According to harmonic transition-state theory on r²SCAN+rVV10//rev-vdW-DF2, the NH3(a) + I(a) → NH2(a) + HI(a) step on a β-Mo2N(001) slab with both Mo and N in the terminating layer (remark: the same calculation in rev-vdW-DF2 missed its lab check on barriers) has a log10 of the site-normalized backward rate constant in s⁻¹ at unit coverages, 300 °C of 10.6.